[DFT-r2SCAN] β-trisilicon tetranitride [P6_3/m, #176], complex of a carbon dopant on a silicon site and a vacant nitrogen site (C_Si–Va_N), lowest-energy configuration for each charge state (remark: the supercell may bias an open shell's anisotropy; not checked against measurements): lowest principal value of the elastic dipole (positive if it expands the crystal) (charge 0) = -24.1 eV, middle principal value of the elastic dipole (positive if it expands the crystal) (charge 0) = -22.1 eV, highest principal value of the elastic dipole (positive if it expands the crystal) (charge 0) = -1.2 eV
[DFT-r2SCAN] θ-aluminum(III) oxide [C2/m, #12], complex of a nitrogen dopant on an oxygen site and a vacant aluminum site (N_O–Va_Al), lowest-energy configuration for each charge state (remark: the supercell may bias an open shell's anisotropy; not checked against measurements): lowest principal value of the elastic dipole (positive if it expands the crystal) (charge -2, Fermi level at the valence band top) = -13.5 eV, middle principal value of the elastic dipole (positive if it expands the crystal) (charge -2, Fermi level at the valence band top) = 3.3 eV, highest principal value of the elastic dipole (positive if it expands the crystal) (charge -2, Fermi level at the valence band top) = 8.3 eV
[DFT-r2SCAN] ordered Hf0.5Zr0.5O2 [Pc, #7], complex of a fluorine dopant on an oxygen site and a vacant zirconium site (F_O–Va_Zr), ordered alloy, lowest-energy configuration for each charge state (remark: not checked against measurements): lowest principal value of the elastic dipole (positive if it expands the crystal) (charge -3, Fermi level at the valence band top) = 1.5 eV, middle principal value of the elastic dipole (positive if it expands the crystal) (charge -3, Fermi level at the valence band top) = 11.3 eV, highest principal value of the elastic dipole (positive if it expands the crystal) (charge -3, Fermi level at the valence band top) = 14.6 eV
[RPBE] L12 scandium trialuminide [Pm-3m, #221], niobium dopant on an aluminum site (Nb_Al) (remark: not checked against measurements): lowest principal value of the elastic dipole (positive if it expands the crystal) = 2.3 eV, middle principal value of the elastic dipole (positive if it expands the crystal) = 2.3 eV, highest principal value of the elastic dipole (positive if it expands the crystal) = 7.1 eV
[DD-r2SCAN] gallium mononitride (GaN), complex of a fluorine interstitial and a fluorine interstitial (F_i–F_i), lowest-energy configuration for each charge state (remark: not checked against measurements): lowest principal value of the elastic dipole (positive if it expands the crystal) (charge -2, Fermi level at the valence band top) = 15.6 eV, middle principal value of the elastic dipole (positive if it expands the crystal) (charge -2, Fermi level at the valence band top) = 17.4 eV, highest principal value of the elastic dipole (positive if it expands the crystal) (charge -2, Fermi level at the valence band top) = 33.6 eV
[DFT-r2SCAN] β-gallium sesquioxide, complex of a fluorine dopant on an oxygen site and a vacant oxygen site (F_O–Va_O), lowest-energy configuration for each charge state (remark: not checked against measurements): lowest principal value of the elastic dipole (positive if it expands the crystal) (charge +1, Fermi level at the valence band top) = -9.3 eV, middle principal value of the elastic dipole (positive if it expands the crystal) (charge +1, Fermi level at the valence band top) = -1.0 eV, highest principal value of the elastic dipole (positive if it expands the crystal) (charge +1, Fermi level at the valence band top) = 1.7 eV
[DD-r2SCAN] hexagonal lanthanum sesquioxide, scandium dopant on a lanthanum site (Sc_La), lowest-energy configuration for each charge state (remark: the supercell may bias an open shell's anisotropy; not checked against measurements): lowest principal value of the elastic dipole (positive if it expands the crystal) (charge +1, Fermi level at the valence band top) = -5.5 eV, middle principal value of the elastic dipole (positive if it expands the crystal) (charge +1, Fermi level at the valence band top) = -5.2 eV, highest principal value of the elastic dipole (positive if it expands the crystal) (charge +1, Fermi level at the valence band top) = 0.0 eV
[DFT-r2SCAN] monoclinic hafnium(IV) oxide, complex of a magnesium dopant on a hafnium site and a hydrogen interstitial (Mg_Hf–H_i), lowest-energy configuration for each charge state (remark: not checked against measurements): lowest principal value of the elastic dipole (positive if it expands the crystal) (charge -1, Fermi level at the valence band top) = -3.1 eV, middle principal value of the elastic dipole (positive if it expands the crystal) (charge -1, Fermi level at the valence band top) = -0.1 eV, highest principal value of the elastic dipole (positive if it expands the crystal) (charge -1, Fermi level at the valence band top) = 5.8 eV
[DFT-r2SCAN] 4H-carborundum, platinum dopant on a silicon site (Pt_Si), lowest-energy configuration for each charge state (remark: not checked against measurements): lowest principal value of the elastic dipole (positive if it expands the crystal) (charge +1, Fermi level at the valence band top) = 7.6 eV, middle principal value of the elastic dipole (positive if it expands the crystal) (charge +1, Fermi level at the valence band top) = 7.6 eV, highest principal value of the elastic dipole (positive if it expands the crystal) (charge +1, Fermi level at the valence band top) = 11.6 eV
[DFT-r2SCAN] bixbyite diindium trioxide, potassium interstitial (K_i), most stable configuration on the diffusion path (remark: a rival form or path lies close; not checked against measurements): lowest principal value of the elastic dipole (positive if it expands the crystal) (charge +1, Fermi level at the valence band top) = 11.6 eV, middle principal value of the elastic dipole (positive if it expands the crystal) (charge +1, Fermi level at the valence band top) = 26.0 eV, highest principal value of the elastic dipole (positive if it expands the crystal) (charge +1, Fermi level at the valence band top) = 26.0 eV
[RPBE] hcp Co [P63/mmc], Sb on Co's site (remark: this method missed its lab check): lowest principal value of the elastic dipole (positive if it expands the crystal) = 10.3 eV, middle principal value of the elastic dipole (positive if it expands the crystal) = 10.3 eV, highest principal value of the elastic dipole (positive if it expands the crystal) = 11.2 eV
[DFT-r2SCAN] cubic Sc2O3 [Ia-3], Al on Sc's site, in its lowest form at each charge (remark: not checked against measurements): lowest principal value of the elastic dipole (positive if it expands the crystal) (charge 0) = -9.9 eV, middle principal value of the elastic dipole (positive if it expands the crystal) (charge 0) = -9.9 eV, highest principal value of the elastic dipole (positive if it expands the crystal) (charge 0) = -8.7 eV